L12 ScAl3 [Pm-3m] (at 20 GPa) was studied in DFT-PBEsol, where its lattice parameter a equals 3.863 angstrom, its theoretical density equals 3.626 g/cm^3, its ⟨dNN⟩ equals 2.732 angstrom, its shortest Al nearest-neighbour distance equals 2.732 angstrom, its longest Al–neighbour distance in the first coordination sphere equals 2.732 angstrom and its volume change equals -14.65 %. In the lab, ScAl3 (L12, Pm-3m) at ambient pressure shows a = 4.106 Å. In the lab, ScAl3 (Pm-3m) at ambient pressure shows a density of 3.032 g/cm³ (X-ray density).